D022 NbNi3, (1 0 0) facet, 3.6 Å slab by GGA-PBE -> average nearest-neighbor distance 2.450 angstrom, distance between the top and bottom atomic planes of the slab 1.664 angstrom, minimum nearest-neighbour distance 2.447 angstrom
Al3BAs4 [R3m], (11-20) surface, 9.6 Å film by LDA -> average nearest-neighbor distance 2.277 angstrom, distance between the top and bottom atomic planes of the slab 8.522 angstrom, minimum nearest-neighbour distance 2.019 angstrom
Ge2Si2TiV [F222], (1 1 0) facet, 4.1 Å slab by GGA-PBEsol -> average nearest-neighbor distance 2.412 angstrom, distance between the top and bottom atomic planes of the slab 2.892 angstrom, minimum nearest-neighbour distance 2.333 angstrom
GaInAsBi [P3m1], (11-20) surface, 6.5 Å film by LDA -> average nearest-neighbor distance 2.536 angstrom, distance between the top and bottom atomic planes of the slab 4.969 angstrom, minimum nearest-neighbour distance 2.396 angstrom
ordered InAs0.75Sb0.25 [P3m1], (11-20) facet, 6.7 Å slab by GGA-PBE -> average nearest-neighbor distance 2.686 angstrom, distance between the top and bottom atomic planes of the slab 5.265 angstrom, minimum nearest-neighbour distance 2.636 angstrom
GaIn2N3 [Cmc21], (1 0 0) facet, 15.6 Å slab by GGA-PBE -> average nearest-neighbor distance 2.032 angstrom, distance between the top and bottom atomic planes of the slab 13.74 angstrom, minimum nearest-neighbour distance 1.956 angstrom
C3HfNbTa [P3m1], (11-20) facet, 9.5 Å slab by GGA-PBEsol -> average nearest-neighbor distance 2.164 angstrom, distance between the top and bottom atomic planes of the slab 7.912 angstrom, minimum nearest-neighbour distance 2.075 angstrom
ordered Mg2Si0.5Ge0.5 [R-3m], (11-20) facet, 4.5 Å slab by GGA-PBE -> average nearest-neighbor distance 2.697 angstrom, distance between the top and bottom atomic planes of the slab 2.336 angstrom, minimum nearest-neighbour distance 2.689 angstrom
BrKO3 [R3m], (11-20) facet, 9.1 Å slab by GGA-PBE -> average nearest-neighbor distance 1.913 angstrom, distance between the top and bottom atomic planes of the slab 7.928 angstrom, minimum nearest-neighbour distance 1.686 angstrom
AlO4Ta [I41md], (1 1 0) facet, 6.9 Å slab by GGA-PBE -> average nearest-neighbor distance 1.883 angstrom, distance between the top and bottom atomic planes of the slab 6.551 angstrom, minimum nearest-neighbour distance 1.859 angstrom
Cu2GaInO4 [P-3m1], (10-10) facet, 5.4 Å slab by GGA-PBEsol -> average nearest-neighbor distance 1.876 angstrom, distance between the top and bottom atomic planes of the slab 4.821 angstrom, minimum nearest-neighbour distance 1.824 angstrom
Fe2MnNi3 [P2/m], (0 0 1) facet, 18.2 Å slab by GGA-PBEsol -> average nearest-neighbor distance 2.440 angstrom, distance between the top and bottom atomic planes of the slab 16.32 angstrom, minimum nearest-neighbour distance 2.422 angstrom
ordered Ba0.5Sr0.5F2 [R-3m], (11-20) facet, 6.4 Å slab by GGA-PBE -> average nearest-neighbor distance 2.519 angstrom, distance between the top and bottom atomic planes of the slab 4.332 angstrom, minimum nearest-neighbour distance 2.436 angstrom
CoFe3, (010) film, around 8 Å thick, {110} surface in the parent cubic setting, substitutional Mn on the outermost Co sites by GGA-PBE -> average nearest-neighbor distance 2.430 angstrom, height difference Δz between the highest and lowest atoms 6.119 angstrom, nearest-neighbor distance between a substituted site and the rest of the film 2.497 angstrom
ordered CoGe0.5Si0.5 [P21], (0 0 1) facet, 4.5 Å slab by r²SCAN -> average nearest-neighbor distance 2.274 angstrom, distance between the top and bottom atomic planes of the slab 3.691 angstrom, minimum nearest-neighbour distance 2.203 angstrom
Fe [Fm-3m], (0 0 1) facet, 18.7 Å slab by GGA-PBEsol (remark: doubtful) -> average nearest-neighbor distance 2.379 angstrom, distance between the top and bottom atomic planes of the slab 16.96 angstrom, minimum nearest-neighbour distance 2.341 angstrom
Ga2PAs [Pmn21], (100) surface, 7.9 Å film by GGA-PBEsol -> average nearest-neighbor distance 2.359 angstrom, distance between the top and bottom atomic planes of the slab 6.513 angstrom, minimum nearest-neighbour distance 2.324 angstrom
NiSi [Pmmn], (0 1 0) facet, 4.9 Å slab by GGA-PBEsol -> average nearest-neighbor distance 2.303 angstrom, distance between the top and bottom atomic planes of the slab 3.191 angstrom, minimum nearest-neighbour distance 2.278 angstrom
BrCa2Sb [P-6m2], (11-20) facet, 7.9 Å slab by GGA-PBEsol -> average nearest-neighbor distance 2.981 angstrom, distance between the top and bottom atomic planes of the slab 5.671 angstrom, minimum nearest-neighbour distance 2.967 angstrom
AgF2Li [P63/mmc], (11-20) facet, 5.9 Å slab by GGA-PBEsol -> average nearest-neighbor distance 2.000 angstrom, distance between the top and bottom atomic planes of the slab 4.493 angstrom, minimum nearest-neighbour distance 1.882 angstrom
γ-GaSe [R3m], sheet, 3 monolayers by r²SCAN+D3(BJ) -> average nearest-neighbor distance 2.444 angstrom, height difference Δz between the highest and lowest atoms 20.84 angstrom, average interlayer spacing 8.044 angstrom
HfO2, (001) film, thickness of about 10 Å, with substitution of the outermost O by S by GGA-PBEsol -> average nearest-neighbor distance 2.114 angstrom, height difference Δz between the highest and lowest atoms 10.49 angstrom, nearest-neighbor distance between a substituted site and the rest of the film 2.398 angstrom
TaC, (001) film, about 13 Å thick, with Mo for the outermost Ta by GGA-PBE -> average nearest-neighbor distance 2.165 angstrom, height difference Δz between the highest and lowest atoms 11.24 angstrom, nearest-neighbor distance between a substituted site and the rest of the film 2.035 angstrom
pyrite PdSe2, (0 0 1) facet, 9.3 Å slab by GGA-PBEsol -> average nearest-neighbor distance 2.453 angstrom, distance between the top and bottom atomic planes of the slab 7.706 angstrom, minimum nearest-neighbour distance 2.393 angstrom